crystal, space group, system, method, remark, top zone-centre optical mode [cm^-1]
Hg₇Se₆Te, #160, -, r²SCAN, without LO-TO splitting, 174
CuSn₂GaO₄, #12, "+3% strain along the [001] axis, no transverse cell relaxation", GGA-PBEsol, without LO-TO splitting, 610
TaAgAl, #74, -, EAM (force field), without LO-TO splitting, 417
Ti₄IrRh, #123, -, GGA-PBEsol, without LO-TO splitting, 355
IrPdCuGa, #216, "biaxial ε_∥ = -1%, (001) plane", rev-vdW-DF2, without LO-TO splitting, 212
CaB₂SnO₆, #167, -, r²SCAN, without LO-TO splitting, 1254
MoVTe4, P-6m2, -4.5% uniaxial strain along [1-100], r2SCAN+rVV10, without LO-TO splitting, 312
chalcopyrite ZnSnAs₂, #122, -, PET-MAD-S 1.6 (machine-learned potential), without LO-TO splitting, 236
Sr₂N₂Cl, #15, -3% biaxial (001) strain at constant perpendicular cell length, MACE-MPA-0 (machine-learned potential), without LO-TO splitting, 1295
Rh₂Co₃Ni, #12, -1% [001] uniaxial strain, SevenNet-l3i5 (machine-learned potential), without LO-TO splitting, 312
K₂Li₄BiSb, #25, -0.75% [001] uniaxial strain, GGA-PBEsol, without LO-TO splitting, 385
ordered Sc₀.₅Ga₀.₅N, #166, -, GGA-PBEsol, without LO-TO splitting, 660
chalcopyrite CdSiAs₂, -, "biaxial ε_∥ = +1%, (100) plane", GGA-PBEsol, without LO-TO splitting, 375
Nb₆RhNi, #200, -, MACE-MPA-0 (machine-learned potential), without LO-TO splitting, 224
PbCdSn2Te4, C2/m, -, GGA-PBEsol, without LO-TO splitting, 116
Mg2WRh3, P4/mmm, -, GGA-PBEsol, without LO-TO splitting, 306